Computed values

PBEsol gives the (11$\bar{2}$0) surface plane of intermetallic CaScBi$_2$ (R$\bar{3}$m, no. 166) (d$_{slab}$ = 12.7 Å) a work function φ of 4.33 eV.
HSE06 gives ordered BaSi$_{0.5}$Ge$_{0.5}$N$_2$ (I$\bar{4}$, no. 82) a mean atomic volume of 15.0 A^3/atom.